Calculated properties

crystal & symmetry & method & remark & result & experiment \\
\hline
Ca2LaBiO6 & P21/c & DFT (r2SCAN) & has imaginary modes & minimum phonon frequency (negative if imaginary) -69 cm^-1; upper limit of the phonon spectrum 643 cm^-1; highest Γ-point LO phonon wavenumber 637 cm^-1 & - \\
InSnF$_{3}$ & No. 36 & r2SCAN+rVV10 & has imaginary modes & minimum phonon frequency (negative if imaginary) -81 cm^-1; upper limit of the phonon spectrum 439 cm^-1; highest Γ-point LO phonon wavenumber 439 cm^-1 & - \\
LiH$_{2}$PO$_{2}$ & No. 12 & r2SCAN+rVV10 & has imaginary modes & minimum phonon frequency (negative if imaginary) -85 cm^-1; upper limit of the phonon spectrum 2408 cm^-1 & - \\
Dion–Jacobson layered perovskite CsLaNb$_{2}$O$_{7}$ & - & DFT (r2SCAN) & has imaginary modes & minimum phonon frequency (negative if imaginary) -123 cm^-1; upper limit of the phonon spectrum 931 cm^-1 & - \\
K$_{3}$Cu$_{2}$NiF$_{9}$ & No. 164 & r2SCAN+U & has imaginary modes & minimum phonon frequency (negative if imaginary) -283 cm^-1 & - \\
BN & Fmm2 & r2SCAN+rVV10 & has imaginary modes & minimum phonon frequency (negative if imaginary) -43 cm^-1; upper limit of the phonon spectrum 1622 cm^-1; highest Γ-point LO phonon wavenumber 1622 cm^-1 & BN (cubic, zinc blende, F-43m): zone-centre LO phonon = 1305 cm⁻¹ (298 K, Raman scattering) \\
CsFePO$_{4}$·6H$_{2}$O & No. 44 & r2SCAN+U & has imaginary modes & minimum phonon frequency (negative if imaginary) -83 cm^-1; upper limit of the phonon spectrum 3392 cm^-1; highest Γ-point LO phonon wavenumber 3339 cm^-1 & - \\
Bi$_{4}$GeSe$_{7}$ & No. 164 & r2SCAN+rVV10 & has imaginary modes & minimum phonon frequency (negative if imaginary) -23 cm^-1; upper limit of the phonon spectrum 186 cm^-1 & - \\